First-principles data

At the DFT (r2SCAN) level, Mg5TiIr6 in Immm shows a single-crystal elastic constant C44 of 106 GPa, a single-crystal elastic constant C55 of 68.6 GPa and a single-crystal elastic constant C66 of 106 GPa.
At the DFT (r2SCAN) level, Re4Al11 in P-1 shows a single-crystal elastic constant C11 of 270 GPa, a single-crystal elastic constant C12 of 91.5 GPa, a single-crystal elastic constant C13 of 94.7 GPa, a single-crystal elastic constant C22 of 309 GPa, a single-crystal elastic constant C23 of 95.7 GPa and a single-crystal elastic constant C33 of 321 GPa.
According to r2SCAN+rVV10, SeF in P1 has a single-crystal elastic constant C44 of 6.7 GPa, a single-crystal elastic constant C55 of 7.2 GPa, a single-crystal elastic constant C66 of 6.8 GPa, a single-crystal elastic constant C14 of -0.9 GPa, a single-crystal elastic constant C15 of 0.8 GPa and a single-crystal elastic constant C16 of 0.8 GPa.
At the DFT (r2SCAN) level, La3Pt2Sn4 in C2/m shows a single-crystal elastic constant C44 of 34.2 GPa, a single-crystal elastic constant C55 of 35.2 GPa, a single-crystal elastic constant C66 of 24.4 GPa, a single-crystal elastic constant C15 of -26.6 GPa, a single-crystal elastic constant C25 of -19.4 GPa and a single-crystal elastic constant C35 of -15.8 GPa.
According to DFT (r2SCAN), Bi2ZnO6 in P-31m has a single-crystal elastic constant C11 of 229 GPa, a single-crystal elastic constant C12 of 140 GPa, a single-crystal elastic constant C13 of 75.4 GPa, a single-crystal elastic constant C33 of 134 GPa, a single-crystal elastic constant C44 of 39.8 GPa and a single-crystal elastic constant C15 of 18.9 GPa.
At the DFT (r2SCAN) level, PdRhF6 in P21/c shows a single-crystal elastic constant C46 of -2.9 GPa.
According to r2SCAN+U, Sr2Ni(SeO3)2Cl2 in P21/c has a single-crystal elastic constant C11 of 124 GPa, a single-crystal elastic constant C12 of 40.4 GPa, a single-crystal elastic constant C13 of 44.4 GPa, a single-crystal elastic constant C22 of 85.8 GPa, a single-crystal elastic constant C23 of 46.3 GPa and a single-crystal elastic constant C33 of 73.4 GPa.
According to DFT (r2SCAN), BaSr3Bi4O12 in P1 has a single-crystal elastic constant C11 of 183 GPa, a single-crystal elastic constant C12 of 97.6 GPa, a single-crystal elastic constant C13 of 79.4 GPa, a single-crystal elastic constant C22 of 192 GPa, a single-crystal elastic constant C23 of 74.8 GPa and a single-crystal elastic constant C33 of 188 GPa.
At the DFT (r2SCAN) level, SrNi5As3 in Cmcm shows a single-crystal elastic constant C44 of 41.2 GPa, a single-crystal elastic constant C55 of 69.4 GPa and a single-crystal elastic constant C66 of 48.7 GPa.
According to DFT (r2SCAN), Ga6(BO3)5F3 in P63/m has a single-crystal elastic constant C11 of 268 GPa, a single-crystal elastic constant C12 of 103 GPa, a single-crystal elastic constant C13 of 79.0 GPa, a single-crystal elastic constant C33 of 309 GPa and a single-crystal elastic constant C44 of 65.7 GPa.
According to DFT (r2SCAN), Cs2Zn(SO4)2·6H2O in P21/c has a single-crystal elastic constant C44 of 8.5 GPa, a single-crystal elastic constant C55 of 14.1 GPa, a single-crystal elastic constant C66 of 5.4 GPa, a single-crystal elastic constant C15 of -6.6 GPa, a single-crystal elastic constant C25 of 0.7 GPa and a single-crystal elastic constant C35 of -4.2 GPa.
According to r2SCAN+rVV10, YMnTe3 in P21/m has a single-crystal elastic constant C44 of 22.8 GPa, a single-crystal elastic constant C55 of 21.3 GPa, a single-crystal elastic constant C66 of 26.4 GPa, a single-crystal elastic constant C15 of -0.4 GPa, a single-crystal elastic constant C25 of 3.6 GPa and a single-crystal elastic constant C35 of -0.9 GPa.